First-principles data

## a-InGaZnO4 cooled at a rate of 270 × 10¹² K/s, O atom (bonded to 1 In and 3 Zn; 3.60 Å from the defect) at interstitial H (charge -1; as H on metal; nearest metals Zn at 1.6 Å, Ga at 2.4 Å, Ga at 2.6 Å, Zn at 3.3 Å and Zn at 3.4 Å)
LAK on r2SCAN geometries results
remark: such values missed their lab check; a learned potential made the glass; usually not the lowest form at this charge; includes a lasting rearrangement of the glass
quadrupole coupling C_Q of ¹⁷O: 1.91 MHz

## non-crystalline In–Ga–Zn oxide with [In]:[Ga]:[Zn] = 10:1:1, O atom (bonded to 3 In at 2.01 to 2.10 Å), defect-free, quenched sample 2
r2SCAN with semicore states results
remark: such values missed their lab check; a learned potential made the glass
quadrupole coupling C_Q of ¹⁷O: 5.14 MHz

## non-crystalline In–Ga–Zn oxide with [In]:[Ga]:[Zn] = 3:1:2, O atom (bonded to 2 In, 1 Ga and 1 Zn at 1.85 to 2.31 Å), defect-free, quenched sample 2
r2SCAN with semicore states results
remark: such values missed their lab check; a learned potential made the glass
quadrupole coupling C_Q of ¹⁷O: 2.44 MHz

## non-crystalline In–Ga–Zn oxide with [In]:[Ga]:[Zn] = 4:2:3, O atom (neighbours Ga at 1.82 Å (which has 4 O), Zn at 2.06 Å (4 O), Zn at 2.06 Å (4 O), In at 2.33 Å (5 O); 3.4 Å from the defect) at an O vacancy holding one H (charge +1; as H on metal; the missing O was bonded to 3 In; nearest metals In at 2.0 Å, In at 2.5 Å, Zn at 2.8 Å, In at 2.9 Å and In at 3.3 Å)
LAK on r2SCAN geometries results
remark: such values missed their lab check; a learned potential made the glass
quadrupole coupling C_Q of ¹⁷O: -2.82 MHz
field-gradient asymmetry η: 0.73